First-principles data

| crystal | space group | system | method | remark | result |
|---|---|---|---|---|---|
| Nb2P4O15 | P21 | electrons | HSE06 + spin-orbit coupling | The electrons are so heavy that they may hop rather than move in bands, which the calculation assumes | Seebeck coefficient at 300 K and a carrier concentration of 1e+21 cm⁻³ -71 μV K⁻¹ |
| Ca2 Pt3 Rh1 Si4 | No. 115 | - | DFT (r2SCAN) | - | Vzz at the Rh nucleus -1.82 ×10²¹ V/m² |
| MgNiO3 | R-3 | holes | HSE06 + spin-orbit coupling | The holes are so heavy that they may hop rather than move in bands, which the calculation assumes | Seebeck coefficient at 300 K and a carrier concentration of 1e+18 cm⁻³ 846 μV K⁻¹; Seebeck coefficient at 300 K and a carrier concentration of 1e+19 cm⁻³ 647 μV K⁻¹; Seebeck coefficient at 300 K and a carrier concentration of 1e+20 cm⁻³ 449 μV K⁻¹; Seebeck coefficient at 300 K and a carrier concentration of 1e+21 cm⁻³ 254 μV K⁻¹ |
| Ga5 Ir1 | No. 140 | 193Ir Mössbauer spectrum | DFT (r2SCAN) | - | quadrupole splitting (QS) at the Ir site -0.60 mm/s; Vzz at the Ir nucleus -3.89 ×10²¹ V/m²; asymmetry parameter η of the Ir EFG tensor 0.00 |
| Zr2CuAu | P4mm | - | DFT (r2SCAN) | - | absolute value of eQV_zz/h at the gold nucleus 176 MHz; highest nuclear quadrupole resonance frequency of gold 88.0 MHz |
| Y3Ge5/F-terminated diamond(001) interface | - | - | DFT (r2SCAN) | - | interface energy -3.19 J m⁻² |
| C3 Fe1 N3 Sr3 | No. 147 | - | r2SCAN shifted to the HSE06 gap | - | calculated absorption onset energy minus bandgap 0.47 eV; optical absorption edge at 10 μm⁻¹ (direct transitions only) 1.37 eV; direct-transition absorption coefficient α(589 nm) 2.7 per μm; photovoltaic efficiency limit of a 0.5 μm film from direct optical transitions 17.7 % |
| Ir2 Ru1 Y3 | No. 164 | 193Ir Mössbauer spectrum | DFT (r2SCAN) | - | quadrupole splitting (QS) at the Ir site 0.01 mm/s |
| theta-Al2O3 | - | point defect Ti(Al), most favourable growth environment for this defect, position 4i, (x, y, z) = (0.34, 0, 0.18) | r2SCAN with HSE06 band edges | - | ΔHf (EF = E_VBM + Eg/2) 0.13 eV |
| Al1 Au1 S2 | No. 15 | - | DFT (r2SCAN) | - | Vzz at the Au nucleus -40.2 ×10²¹ V/m²; asymmetry parameter η of the Au EFG tensor 0.20; absolute value of eQV_zz/h at the gold nucleus 532 MHz; highest nuclear quadrupole resonance frequency of gold 268 MHz |
| Al3 Cu1 Pt2 Zr3 | No. 189 | - | DFT (r2SCAN) | - | Vzz at the Cu nucleus 0.17 ×10²¹ V/m²; absolute value of eQV_zz/h at the copper nucleus 0.883 MHz; highest nuclear quadrupole resonance frequency of copper 0.441 MHz; asymmetry parameter η of the Al EFG tensor 0.09 |
| Ca1 Pt2 Zn3 | No. 63 | - | DFT (r2SCAN) | - | Vzz at the Pt nucleus -26.5 ×10²¹ V/m²; asymmetry parameter η of the Pt EFG tensor 0.31 |
| B2 Bi1 Ca1 O6 | No. 148 | - | DFT (r2SCAN) | - | volume 12 Å^3/atom |
| AuInGeS3 | Cmcm | electrons | HSE06 + spin-orbit coupling | - | Seebeck coefficient at 300 K and a carrier concentration of 1e+21 cm⁻³ -47 μV K⁻¹ |
| Pd8Au2P | Immm | - | DFT (r2SCAN) | - | Vzz at the Au nucleus 1.44 ×10²¹ V/m²; asymmetry parameter η of the Au EFG tensor 0.76; absolute value of eQV_zz/h at the gold nucleus 19.1 MHz; highest nuclear quadrupole resonance frequency of gold 10.4 MHz |
| NZP-type BaZr4(PO4)6 | - | absolute temperature 300 K | DFT (r2SCAN) | - | phonon frequency at which cumulative κ_lat reaches 50% of the total 92 1/cm |